1. Pd substituting for one Ti atom at a depth of 1.0 Å in Si-terminated C54 TiSi2(111), axes a < b < c: rev-vdW-DF2 (remark: the clean surface is partly reconstructed) height of the palladium atom over the uppermost atoms of the pristine surface -1.16 Å, Pd off-centering distance 0.21 Å, shortest d(Pd–Si) 2.47 Å, Pd Bader charge -0.75 e, largest shift in a host atom's position 0.21 Å